r2SCAN+rVV10 shifted to the HSE06 gap gives Cd2Sn2SbP3 (space group C2) a refractive index in the long-wavelength limit of 3.41, an ε∞ of 11.6, a real refractive index (589 nm) of 4.36, a Δn (long-wavelength limit) of 0.097, a Δn at 589 nm of 0.304 and a direct optical absorption onset E_onset at 1 μm⁻¹ of 0.93 eV.
r2SCAN shifted to the HSE06 gap gives LaEuCuO4 (space group I4mm) a refractive index in the long-wavelength limit of 2.28, an ε∞ of 5.22, a real refractive index (589 nm) of 2.44, a Δn (long-wavelength limit) of 0.376, a Δn at 589 nm of 0.520 and a direct optical absorption onset E_onset at 1 μm⁻¹ of 2.79 eV.
r2SCAN shifted to the HSE06 gap predicts that Li6AsS5I (space group Cc) has a refractive index in the long-wavelength limit of 2.03, an ε∞ of 4.13, a real refractive index (589 nm) of 2.11, a Δn (long-wavelength limit) of 0.013, a Δn at 589 nm of 0.017 and a direct optical absorption onset E_onset at 1 μm⁻¹ of 3.32 eV.
r2SCAN shifted to the HSE06 gap gives RbMnPuO6 (space group P312) a refractive index in the long-wavelength limit of 2.15, an ε∞ of 4.62, a real refractive index (589 nm) of 2.28, a Δn (long-wavelength limit) of 0.327, a Δn at 589 nm of 0.406 and a direct optical absorption onset E_onset at 1 μm⁻¹ of 2.68 eV.
r2SCAN+rVV10 shifted to the HSE06 gap predicts that Tl3Pu2SbSe6 (space group C2/m) has a refractive index in the long-wavelength limit of 3.16, an ε∞ of 9.98, a real refractive index (589 nm) of 3.84, a Δn (long-wavelength limit) of 0.080, a Δn at 589 nm of 0.272 and a direct optical absorption onset E_onset at 1 μm⁻¹ of 1.42 eV.
r2SCAN+rVV10 shifted to the HSE06 gap gives C8H8O5 (space group P-1) a refractive index in the long-wavelength limit of 1.67, an ε∞ of 2.80, a real refractive index (589 nm) of 1.70, a Δn (long-wavelength limit) of 0.322, a Δn at 589 nm of 0.361 and a νd of 30.
r2SCAN shifted to the HSE06 gap predicts that potassium yttrium double sulfate (space group R-3) has a refractive index in the long-wavelength limit of 1.59, an ε∞ of 2.53, a real refractive index (589 nm) of 1.60, a Δn (long-wavelength limit) of 0.014, a Δn at 589 nm of 0.014 and a νd of 76.
r2SCAN+rVV10 shifted to the HSE06 gap gives Zn(N3)2 (space group P21/c) a refractive index in the long-wavelength limit of 1.90, an ε∞ of 3.60, a real refractive index (589 nm) of 1.95, a Δn (long-wavelength limit) of 0.589, a Δn at 589 nm of 0.646 and a νd of 25.
r2SCAN+rVV10 shifted to the HSE06 gap predicts that NaSrBiSe3 (space group P21/m) has a refractive index in the long-wavelength limit of 2.76, an ε∞ of 7.59, a real refractive index (589 nm) of 3.12, a Δn (long-wavelength limit) of 0.144, a Δn at 589 nm of 0.265 and a direct optical absorption onset E_onset at 1 μm⁻¹ of 2.44 eV.
r2SCAN+rVV10 shifted to the HSE06 gap gives MgNpBr6 (space group C2/m) a refractive index in the long-wavelength limit of 1.95, an ε∞ of 3.79, a real refractive index (589 nm) of 2.02, a Δn (long-wavelength limit) of 0.074, a Δn at 589 nm of 0.097 and a νd of 16.
r2SCAN+U+rVV10 shifted to the HSE06 gap gives Na3Tl3VCl8 (space group R-3m) a refractive index in the long-wavelength limit of 1.83, an ε∞ of 3.35, a real refractive index (589 nm) of 1.88, a Δn (long-wavelength limit) of 0.070, a Δn at 589 nm of 0.077 and a direct optical absorption onset E_onset at 1 μm⁻¹ of 4.75 eV.
r2SCAN shifted to the HSE06 gap gives Rb2Pb(SeO4)2 (space group R-3m) a refractive index in the long-wavelength limit of 1.79, an ε∞ of 3.19, a real refractive index (589 nm) of 1.81, a Δn (long-wavelength limit) of 0.007, a Δn at 589 nm of 0.005 and a νd of 41.
r2SCAN shifted to the HSE06 gap gives FeSc7Cl12 (space group R-3) a refractive index in the long-wavelength limit of 2.84, an ε∞ of 8.05, a real refractive index (589 nm) of 2.85, a Δn (long-wavelength limit) of 1.062, a Δn at 589 nm of 0.037 and a direct optical absorption onset E_onset at 1 μm⁻¹ of 0.53 eV.
r2SCAN+rVV10 shifted to the HSE06 gap predicts that Lu2CI2 (space group R-3m) has a refractive index in the long-wavelength limit of 2.79, an ε∞ of 7.78, a real refractive index (589 nm) of 3.01, a Δn (long-wavelength limit) of 0.267, a Δn at 589 nm of 0.153 and a direct optical absorption onset E_onset at 1 μm⁻¹ of 1.75 eV.
r2SCAN+rVV10 shifted to the HSE06 gap gives C9H10Br2N2O3 (space group P-1) a refractive index in the long-wavelength limit of 1.74, an ε∞ of 3.02, a real refractive index (589 nm) of 1.78, a Δn (long-wavelength limit) of 0.294, a Δn at 589 nm of 0.347 and a νd of 23.
r2SCAN shifted to the HSE06 gap gives K2Li(SCN)3 (space group Pna21) a refractive index in the long-wavelength limit of 1.76, an ε∞ of 3.08, a real refractive index (589 nm) of 1.80, a Δn (long-wavelength limit) of 0.044, a Δn at 589 nm of 0.049 and a νd of 27.
r2SCAN+rVV10 shifted to the HSE06 gap gives NpOBr (space group R-3m) a refractive index in the long-wavelength limit of 2.20, an ε∞ of 4.84, a real refractive index (589 nm) of 2.44, a Δn (long-wavelength limit) of 0.135, a Δn at 589 nm of 0.354 and a direct optical absorption onset E_onset at 1 μm⁻¹ of 2.33 eV.
r2SCAN shifted to the HSE06 gap predicts that Cs3BaMg2H9 (space group P-3m1) has a refractive index in the long-wavelength limit of 1.86, an ε∞ of 3.47, a real refractive index (589 nm) of 1.92, a Δn (long-wavelength limit) of 0.000, a Δn at 589 nm of 0.002 and a νd of 20.
r2SCAN+rVV10 shifted to the HSE06 gap gives Rb2SrMgBr6 (space group P21/c) a refractive index in the long-wavelength limit of 1.73, an ε∞ of 3.00, a real refractive index (589 nm) of 1.76, a Δn (long-wavelength limit) of 0.003, a Δn at 589 nm of 0.003 and a νd of 36.
r2SCAN shifted to the HSE06 gap + spin-orbit coupling predicts that Li2Pb9(P4O13)2(P2O7)2 (space group P-1) has a refractive index in the long-wavelength limit of 1.84, an ε∞ of 3.40, a real refractive index (589 nm) of 1.88, a Δn (long-wavelength limit) of 0.018, a Δn at 589 nm of 0.019 and a νd of 35.
r2SCAN+rVV10 shifted to the HSE06 gap predicts that C12H10N4O3 (space group P-1) has a refractive index in the long-wavelength limit of 1.87, an ε∞ of 3.49, a real refractive index (589 nm) of 1.96, a Δn (long-wavelength limit) of 0.521, a Δn at 589 nm of 0.611 and a νd of 9.8.
r2SCAN+U shifted to the HSE06 gap gives NiGeTeO6 (space group P-31c) a refractive index in the long-wavelength limit of 1.94, an ε∞ of 3.77, a real refractive index (589 nm) of 1.97, a Δn (long-wavelength limit) of 0.071, a Δn at 589 nm of 0.071 and a νd of 41.
r2SCAN+rVV10 shifted to the HSE06 gap predicts that BaIn2P2 (space group P2/m) has a refractive index in the long-wavelength limit of 3.24, an ε∞ of 10.5, a real refractive index (589 nm) of 3.97, a Δn (long-wavelength limit) of 0.113, a Δn at 589 nm of 0.254 and a direct optical absorption onset E_onset at 1 μm⁻¹ of 1.59 eV.
r2SCAN+U shifted to the HSE06 gap predicts that Na3Ni2GaO6 (space group C2/m) has a refractive index in the long-wavelength limit of 2.10, an ε∞ of 4.43, a real refractive index (589 nm) of 2.26, a Δn (long-wavelength limit) of 0.455, a Δn at 589 nm of 0.588 and a direct optical absorption onset E_onset at 1 μm⁻¹ of 2.45 eV.